r2SCAN gives 4H-SiC (P63mc) with Te on 6.25% of the Si sites (3.0×10²¹ cm⁻³) (periodic array of neutral dopants, site beside 4 C (quasi-cubic), at the undoped r2SCAN lattice, site symmetry m, no spin-orbit coupling) (remark: not checked against measurements; its carriers are neither clearly free nor bound) a theoretical mean height above the valence band edge of the impurity band in the forbidden gap of 2.08 eV, a theoretical lower edge of the in-gap impurity band relative to the VBM of 1.14 eV, a theoretical E_max(in-gap impurity band) − E_v of 2.61 eV, a proportion of in-gap impurity band states occupied by electrons of 93 %, a weight of the in-gap impurity states on the Te site of 35 % and a contribution of the atoms neighboring Te to the in-gap impurity band of 35 %. rev-vdW-DF2 predicts that surface decomposition of SiH₃Cl* to SiH₂Cl* + H* on the Si termination of Mo₅Si₃(110) (remark: this method missed its lab check; the barrier may be too low, as DFT didn't follow the whole path; it probably has a faster way to split) has an activation energy from the adsorbed reactant of 0.01 eV and an E_TS − E(gas-phase reactant) of -1.29 eV. LDA predicts that monoclinic (P21/c) HfO2 with Ca on 3.12% of the cation sites and compensating vacancies on 1.56% of the O sites (clamped to the polar phase's (001) plane at 0% biaxial strain, in its own lowest orientation, one quasi-random Hf31CaO63 cell) (remark: not checked against measurements) has a ΔE relative to the polar Pca2_1 film of -37.3 meV per formula unit. HSE06 on r2SCAN geometries predicts that an In atom (bonded to 6 O; 2.23 Å from the defect) at an O vacancy (charge 0; the missing O was bonded to 1 In and 2 Ga; nearest metals Ga at 1.3 Å, Ga at 1.6 Å, In at 2.2 Å, In at 3.4 Å and Ga at 3.4 Å) in non-crystalline In–Ga–Zn oxide with [In]:[Ga]:[Zn] = 1:4:1 (remark: such values missed their lab check, which had only other elements; a learned potential made the glass) has a ¹¹⁵In NMR quadrupolar coupling parameter C_Q of 196 MHz.